* Ta5B6 (Cmmm, No. 65): RPBE//rev-vdW-DF2 (remark: not checked against measurements) formation enthalpy at 298 K including harmonic vibrational contributions -0.793 eV/atom